* monoclinic hafnium(IV) oxide, Zr–W defect pair (ZrHf–WHf), charge 0, spin 1, about C1 symmetry, nucleus: Hf with 7 O at 2.04 to 2.25 Å, 3.42 Å from the atom with the most spin: HSE06 (remark: hardly checked against measurements for such a metal; the isotropic part lacks core polarization) principal ¹⁷⁷Hf hyperfine value (smallest in size) 7.95 MHz, principal ¹⁷⁷Hf hyperfine value (middle in size) 8.41 MHz, principal ¹⁷⁷Hf hyperfine value (largest in size) 9.00 MHz